- CaYNi2As2 (P-3m1, no. 164): MS2 (remark: doubtful: it includes the strain energy of another functional's geometry) enthalpy of formation -0.95 eV per atom
- ordered Ti0.5Zr0.5TaSi (I4mm, no. 107): DFT (PBEsol) enthalpy of formation -0.65 eV per atom
- Sr2Nb2O7 (C2/m, no. 12): vdW-DF-cx (remark: doubtful: it includes the strain energy of another functional's geometry) enthalpy of formation -3.16 eV per atom
- HgHBr (P1, no. 1): rVV10 enthalpy of formation -0.33 eV per atom
- Ba2PtAgN (P4/mmm, no. 123): hybrid DFT (HSE06) enthalpy of formation -0.47 eV per atom
- Nb4Rh (I4/m, no. 87): PET-OMat-S (machine-learned potential) enthalpy of formation -0.17 eV per atom
- Sc2CrN3 (I4/mmm, no. 139): vdW-DF-C09 (remark: not the ground state; doubtful: it includes the strain energy of another functional's geometry) enthalpy of formation -1.86 eV per atom
- KNaIn2I3Br (Pm): DFT (PBEsol) enthalpy of formation -1.05 eV per atom
- InAl3AsSb3 (P3m1): PET-MAD-S 1.6 (machine-learned potential) enthalpy of formation -0.28 eV per atom
- Ti8Pd (I4/mmm, no. 139): DFT (r2SCAN) enthalpy of formation -0.08 eV per atom
- Ti2WRh (P4/mmm): DFT (r2SCAN) enthalpy of formation -0.49 eV per atom
- Be2Zn3S3Te2 (R3m, no. 160): SG4 enthalpy of formation -0.53 eV per atom
- MgLaNi2As2 (P-3m1, no. 164): DFT (r2SCAN) enthalpy of formation -0.86 eV per atom
- Mg4InSn (P4/mmm, no. 123): DFT (r2SCAN) enthalpy of formation -0.16 eV per atom
- MgGeSb2 (I-42d, no. 122): DFT (PBEsol) enthalpy of formation -0.04 eV per atom
- LaPdGa5 (P4/mmm): PET-OMAD-S (machine-learned potential) enthalpy of formation -0.53 eV per atom
- ordered Ba0.5Sr0.5SO4 (P-3m1, no. 164): MACE-MPA-0 (machine-learned potential) enthalpy of formation -2.38 eV per atom
- NaScS2 (R3m, no. 160): DFT (r2SCAN) enthalpy of formation -2.00 eV per atom
- ZnSiN2 (R3m, no. 160): BLYP+D3(BJ) enthalpy of formation -0.77 eV per atom
- Sc4CSeS2 (P2/m, no. 10): DFT (PBEsol) enthalpy of formation -1.63 eV per atom
- ordered In0.25Ga0.75As (Amm2, no. 38): optB88-vdW (remark: doubtful: it includes the strain energy of another functional's geometry) enthalpy of formation -0.27 eV per atom
- In2S2Te (Cc, no. 9): SCAN+rVV10 enthalpy of formation -0.57 eV per atom
- ordered Hf0.5Zr0.5Au (Pmmm, no. 47): SCAN+rVV10 enthalpy of formation -0.69 eV per atom
- ordered TaSi0.75Ge0.25S (I-42m, no. 121): SCAN (remark: doubtful: it includes the strain energy of another functional's geometry) enthalpy of formation -0.55 eV per atom
- Mg3Mn3Se4Te2 (P3m1, no. 156): AM05 (remark: not the ground state; doubtful: it includes the strain energy of another functional's geometry) enthalpy of formation -0.57 eV per atom
- Ga2Al5P7 (Imm2, no. 44): hybrid DFT (HSE06) enthalpy of formation -0.67 eV per atom
- AgCuAl2S4 (I-42m, no. 121): DFT-LDA enthalpy of formation -0.86 eV per atom
- ZrAsSe (Immm): DFT (PBEsol) enthalpy of formation -1.18 eV per atom
- rhombohedral BaBiO3: MACE-MPA-0 (machine-learned potential) enthalpy of formation -1.98 eV per atom
- PbCdSn2Te4 (C2/m, no. 12): DFT (r2SCAN) enthalpy of formation -0.35 eV per atom
- Ta2Mo2CN (P-3m1, no. 164): DFT (PBEsol) enthalpy of formation -0.46 eV per atom
- Ga3AlN3As (P3m1, no. 156): optB86b-vdW enthalpy of formation -0.39 eV per atom